Compound & Symmetry & Theory & Remark & Net magnetic moment [μB per atom] \\
\hline
Ru4MoTaB4 & P1, #1 & DFT-PBE & - & 0.00 \\
InSr2 & Pnma, #62 & DFT-r2SCAN & - & 0.00 \\
GaInYb & P63mc, #186 & DFT-r2SCAN & - & 0.00 \\
NaBaScH6 & F-43m & DFT-r2SCAN & - & 0.00 \\
neodymium dititanate & I4/mmm, #139 & DFT-r2SCAN & 4f moments left out & 0.00 \\
ThRh3C & Pm-3m & DFT-r2SCAN & - & 0.00 \\
Hg3Br2 & C2/m, #12 & r²SCAN+D4 & - & 0.00 \\
layered α-lithium aluminate & - & DFT-r2SCAN & - & 0.00 \\
Ru2CaP2 & I4/mmm, #139 & DFT-PBEsol & - & 0.00 \\
Ga4ThY & P6/mmm, #191 & DFT-r2SCAN & - & 0.00 \\
SnYLi2 & F-43m, #216 & DFT-r2SCAN & - & 0.00 \\
HfLi4Te4 & P2/m, #10 & DFT-r2SCAN & - & 0.00 \\
Be3Rh & P63/mmc, #194 & DFT-PBEsol & - & 0.00 \\
Li6Cu8Cd15 & R-3m & DFT (LDA) & - & 0.00 \\
LaPbNaSe3 & Cmcm, #63 & DFT-HSE06 & - & 0.00 \\
RhMg2Si & F-43m, #216 & DFT-r2SCAN & - & 0.00 \\